Mg₂HgN₂ in I4/mmm by PET-OMat-S (machine-learned potential) => bulk modulus B 103 GPa
SrMgGaGe₂ in I-4m2 by PET-MAD-S 1.6 (machine-learned potential) => bulk modulus B 50 GPa
MoWO₅ in I4mm by HSE06 => bulk modulus B 166 GPa
SrPb3Ga4O10 in P1 by SevenNet-0 (machine-learned potential) => bulk modulus B 89 GPa
Pb₂AlTaO₆ in P4/mmm by MACE-MPA-0 (machine-learned potential) => bulk modulus B 170 GPa
CuGaSn in F-43m by PET-OMAD-S (machine-learned potential) => bulk modulus B 73 GPa
BaMg2As2 in C2/m by PBEsol => bulk modulus B 49 GPa
KLiSe in P-6m2 by optPBE-vdW => bulk modulus B 24 GPa